formula; symmetry; system; experimental value; method; remark; result
cerium copper silicide (CeCu2Si2); I4/mmm; (100) surface, slab thickness = 4.0 Å; -; PBEsol; -; work function 3.91 eV
Bi2SOTe; I-4m2; -; -; r2SCAN; -; volume 24.1 Å³/atom
orthorhombic MgGeN2; Pna21; Bi substituting for Mg, 1 in 8; -; LDA; -; "net spin moment of the cell 0.999 μB; largest spin moment on one atom 0.391 μB"
scandium zirconium nitride (Sc2ZrN2); R-3m; (11-20) surface, slab thickness = 8.0 Å; -; HSEsol; -; density of states within about 0.2 eV of the Fermi level 0.530 states/eV per atom
GaB4As3PSb; P1; -; -; PET-OMAD-S (machine-learned potential); -; formation energy 0.00 eV/atom
Al4NP3; Cm; point defect Ge_Al (site 3 of 4), sublattice concentration 1/16; -; PET-OMat-S (machine-learned potential); -; substitution energy 1.70 eV
La4Fe4Si3Ge5; Cm; -; -; r2SCAN; -; "density of states within about 0.4 eV of the Fermi level 0.524 states/eV per atom; energy of mixing from LaFeSi2 and LaFeGe2 in the P21/m structure -10.39 meV/atom"
lead oxide (Pb2O3); Pnma; -; Pb2O3 (P21/c): formation enthalpy = -491.7 kJ/mol, or -1.019 eV/atom (298 K); HSE06; -; formation energy -0.81 eV/atom
SnGeSb4Te8; Pm; sheet, 1 layer; -; LDA; doubtful: it includes the strain energy of another functional's geometry; formation energy -0.04 eV/atom
tetragonal CrB; -; -; -; LAK; -; density of states within about 0.4 eV of the Fermi level 0.566 states/eV per atom
Hf3Zr3CN5; Pmm2; As substituting for N (site 3 of 5), 1 in 10; -; r2SCAN+rVV10; -; density of states within about 0.4 eV of the Fermi level 0.282 states/eV per atom
ordered In0.5Ga0.5P; Pmc2_1; -; In0.5Ga0.5P (alloy, F-43m): band gap = 1.85 eV (direct); GW (G0W0@r2SCAN); -; computed smallest direct gap 1.910 eV
Ba2CuTeO6; I4/mmm; point defect H_i^0, 30 atoms per supercell, pure elements as reference; -; HSE06; doubtful: it includes the strain energy of another functional's geometry; formation energy 0.29 eV
Hf2PdNi3Al2 intermetallic; P-4m2; point defect Al_Hf^0, 32-atom host supercell; -; r2SCAN; -; "mean outward shift of the defect site's first shell of neighbours -0.054 Å; largest shift of a host atom 0.167 Å"
Nb5Mo intermetallic; Cmmm; (010) surface, slab thickness = 20.5 Å; -; LDA; -; work function 4.36 eV
NbFeIrNi intermetallic; Pmmm; -; -; PBEsol; -; "density of states within about 0.4 eV of the Fermi level 0.661 states/eV per atom; spin polarisation near the Fermi level -36.35 %; largest spin moment on one atom 1.772 μB"
trirutile NiTa2O6; -; point defect Si_Ni, sublattice concentration 1/4; -; DSH; -; "computed widest gap near the Fermi level 3.465 eV; computed gap between filled and empty levels 0.865 eV; net spin moment of the cell 4 μB; largest spin moment on one atom 1.833 μB"
TlGeVCl6; P312; point defect Vac_Cl^0, 27 atoms per supercell, pure elements as reference; -; HSE06; doubtful: it includes the strain energy of another functional's geometry; formation energy 2.09 eV
titanium niobium germanide (Ti3Nb2Ge3); P6_3/mcm; point defect Ta_Ti, sublattice concentration 1/12; -; PBEsol; -; density of states within about 0.4 eV of the Fermi level 0.741 states/eV per atom
D024 ZrPt3 (0001); P6_3/mmc; slab thickness = 6.9 Å; -; r2SCAN; -; surface energy 1.99 J/m2
Sc4ZrCu5 intermetallic; P4/mmm; -; -; r2SCAN+rVV10; doubtful: it includes the strain energy of another functional's geometry; formation energy -0.24 eV/atom
scandium telluride (Sc6Te5); C2/m; -; -; HSE06; -; computed band gap 0.00 eV
Tl5Te2Br; I4/mcm; Cl substituting for Br, 1 in 4; -; r2SCAN; -; "lattice constant a 9.122 Å; lattice constant c 13.09 Å; mean distance from the doped site to its 10 nearest neighbours 3.598 Å; change in volume per atom -0.632 %"
TiNbWAl; P4mm; (110) surface, 6.9 Å film; -; r2SCAN+D3(BJ)-ATM; -; work function 4.68 eV